DFT results

Compound & Case & Theory & Remark & Energy of the transition state less that on the clean surface, both relative to the gas [eV] \\
\hline
the reaction H2O2* → OOH* + H* on Rh(111) precovered with 1.9 (Cp) per nm² & 1.57 nm² cell & RPBE//rev-vdW-DF2 & a reactant or product has no intact minimum; the clean surface's value is doubtful; the clean surface's cell may differ in width; further bonds break past the saddle & -0.04 \\
cleavage of adsorbed HCHO to adsorbed HCO plus adsorbed H on Mo(110) precovered to 1.1 PhMe per nm² & supercell area of 1.75 nm² & optB88-vdW//rev-vdW-DF2 & the same calculation in rev-vdW-DF2 missed its lab check on clean surfaces' barriers; the clean surface's cell may differ in width & -0.03 \\
the reaction Ta(CH3)3Cl2* → Ta(CH2)(CH3)2Cl2* + H* on Si-terminated TaSi2(10-12) precovered with 13.8 H per nm² & 1.53 nm² cell & r²SCAN+rVV10//rev-vdW-DF2 & the same calculation in rev-vdW-DF2 missed its lab check on clean surfaces' barriers; the surface itself rearranges; it binds differently on the clean surface & 1.96 \\
reaction Ir(EtCp)(chd)* + O* → Ir(cyclo[C(CHCH3)CHCHCHCH])(chd)* + OH* on Ir(111) precovered with 5.0 O per nm² & 1.61 nm² cell, chd: 1,3-cyclohexadiene & r²SCAN+rVV10//rev-vdW-DF2 & the same calculation in rev-vdW-DF2 missed its lab check on clean surfaces' barriers; the clean surface's cell may differ in width & 0.09 \\
reaction H2* + Cl* → HCl* + H* on Si-terminated NiSi2(111) precovered with 9.5 Cl per nm² & supercell area of 1.15 nm² & optB88-vdW//rev-vdW-DF2 & the same calculation in rev-vdW-DF2 missed its lab check on clean surfaces' barriers; the barrier may be too high, as the path starts above the reactants' lowest state; the surface itself rearranges; the layer rearranges into a higher form than its reference, and a lower one may exist; DFT didn't follow the whole path & 1.81 \\
the reaction SiH2I2* → SiHI2* + H* on Si-terminated tetragonal WSi2(112) precovered with 6.4 Br per nm² & 1.24 nm² cell & rev-vdW-DF2 & this method missed its lab check on clean surfaces' barriers; the layer has a lower arrangement that the search missed; the surface itself rearranges; the layer rearranges into a higher form than its reference, and a lower one may exist; it binds differently on the clean surface & 1.71 \\
SiHI2(a) → SiI2(a) + H(a) on Si-terminated Mo3Si(110) predosed to a coverage of 14.8 F atoms/nm² & supercell area of 1.35 nm² & optB88-vdW//rev-vdW-DF2 & the same calculation in rev-vdW-DF2 missed its lab check on clean surfaces' barriers; the layer has a lower arrangement that the search missed; the surface itself rearranges; the layer rearranges into a higher form than its reference, and a lower one may exist; may include a further rebuilding of the surface & 1.48 \\
reaction SiH3N(CH3)2* → N(CH3)2* + SiH3* on Si-terminated IrSi(011) (axes b < a < c) precovered with 7.6 Si per nm² & supercell area of 1.57 nm² & RPBE//rev-vdW-DF2 & the clean surface's value is doubtful & 0.54 \\